the aqueous reaction H2O2 + Si(OH)3(OBF2) → BF2(OOH) + Si(OH)4, undissociated molecules at 1 mol/L in pure water, no explicit solvent | DLPNO-CCSD(T)/CBS//B3LYP-D4 plus ωB97M-V/SMD solvation (remark: checked against only a few measurements) | Gibbs free energy change for the reaction at 25 °C: 12.7 kJ/mol
the aqueous reaction HF + Al(OH)2(NHAlF(OH)(H2O))(H2O) → Al(OH)2(NH2)(H2O) + AlF2(OH)(H2O), undissociated molecules at 1 mol/L in pure water, no explicit solvent | PBE0-D3(BJ)/SMD//B3LYP-D4 (remark: checked against only a few measurements; the continuum hydrates HF too weakly) | Gibbs free energy change for the reaction at 25 °C: -80.3 kJ/mol